[r2SCAN with HSE06's shift] amorphous gallium-germanium-antimony-sulfur (10 at.% Ga, 18 at.% Ge, 32 at.% Sb and 40 at.% S) (remark: a learned potential made the glass; this method failed a lab check: Tauc gap, between like materials): calculated E_g (Tauc) = 0.604 eV